First-principles data

low-density non-crystalline InGaZnO4 (mass density 4.75 g/cm³), In atom (bonded to 4 O at 2.01 to 2.10 Å), defect-free, quenched sample 8
functional: r²SCAN
remark: such values missed their lab check, which had only other elements; a learned potential made the glass
quadrupole coupling C_Q of ¹¹⁵In: -116 MHz
field-gradient asymmetry η: 0.28

amorphous In2O3, In atom (bonded to 5 O at 2.08 to 2.35 Å), defect-free, quenched sample 3
functional: r2SCAN with semicore states
remark: such values missed their lab check, which had only other elements; a learned potential made the glass
quadrupole coupling C_Q of ¹¹⁵In: -218 MHz